DFT results

compound	space group	case	theory	remark	Cd–Te distance to the 4 nearest Te neighbors [Å]	spring constant along the Cd–Te axis for each of the 4 nearest Te atoms [eV/Å²]
ZnTe	F-43m	Cd on Zn's site, neutral	r2SCAN meta-GGA	a lower structure may have been missed; this charge state may not be the stable one	2.80	4.0